Simulation summary

Sr2FePtO6 (strontium iron platinum oxide) (P4mm)
functional: r2SCAN+U
largest atomic moment: 3.75 μB
magnetisation: 0.00 T
size of the spin polarisation at Fermi level: 0.0 %
lead of parallel spins over the best other order: -8.2 meV per magnetic atom

NaSb (I41/acd)
functional: HSE
density: 4.00 g/cm³
energy above competing phases: 26 meV/atom
expt.: NaSb (P21/c): density = 4.03 g/cm³ (X-ray)

MnS (manganese sulfide) (P42/mnm)
functional: r2SCAN+rVV10
largest atomic moment: 4.09 μB
magnetisation: 0.00 T
lead of parallel spins over the best other order: -209 meV per magnetic atom
expt.: MnS (α, Fm-3m): ordered moment = 5 μB (for Mn, low temperature, neutron diffraction)

TiVH (titanium vanadium hydride) (P4/nmm), double counting: fixed, kelvin: 600
functional: PBEsol+DMFT at 600 K with a fixed double counting, paramagnetic
paramagnet's gap by DMFT: 0.0 eV
mass enhancement by DMFT: 1.3
electronic heat capacity coefficient γ by DMFT, per formula unit: 9.2 mJ/(mol K²)
paramagnet's largest lasting local moment along one axis by DMFT: 0.3 μB
largest instantaneous local moment along one axis by DMFT: 1.93 μB

Pd3Sn7Sb2 (palladium tin antimonide) (P-3m1)
functional: r²SCAN
shear modulus: 20 GPa
Young's modulus: 56 GPa

K2O2 (potassium oxide) (Cmce)
functional: PBEsol, quasi-harmonic to first order
mean linear thermal expansion at 300 K by PBEsol: 29.7 10⁻⁶/K
mean Grüneisen parameter at 300 K by PBEsol: 1.54

Fe(IO3)3 (R-3)
functional: r2SCAN+rVV10
theoretical least direct gap: 2.04 eV

CsAgBr2 (cesium silver bromide) (P3221)
functional: r2SCAN+rVV10
magnetic moment: 0.00 μB per atom

NiIrPS3 (P21)
functional: r2SCAN+rVV10
volume: 15.1 Å³ per atom

KCu3I4 (potassium copper iodide) (I222)
functional: r2SCAN+rVV10
volume: 31.6 Å³ per atom

MgCr2VS6 (magnesium chromium vanadium sulfide) (R-3)
functional: r2SCAN+rVV10
volume: 17.9 Å³ per atom

Mn2CrCl6 (manganese chromium chloride) (C2/m)
functional: r2SCAN+U+rVV10
theoretical least direct gap: 1.30 eV

CdWCl6 (cadmium tungsten chloride) (P-6m2)
functional: r2SCAN+D4
formation energy: -1.04 eV per atom

SnF4 (Fdd2)
functional: HSE
theoretical band gap: 5.46 eV

Li2HfN2 (lithium hafnium nitride) (P-3m1)
functional: GGA-PBE
density: 7.28 g/cm³
cohesive energy: 5.21 eV/atom

CdI2-type VI2 (P-3m1)
functional: a test of r2SCAN+U+rVV10's magnetic order (no splitting calculated)
mean altermagnetic splitting in HSE06: 0.000 eV